formula, case, method, mean Au–N_ring bond distance [Å], mean Au–O(H2O) bond length [Å], number of hydrogen bonds accepted from the solute by outer-shell water molecules, count of accepted hydrogen bonds from outer-sphere water
aqueous-phase [Au(C3H4N2)(H2O)3]3+, "square planar, singlet, ligand bound by 1 ring N, protonated at ring N; ligand, in any protonation state: pyrazole", B3LYP-D4/C-PCM with 12 explicit outer waters, 2.006, 2.001, 7, 0.00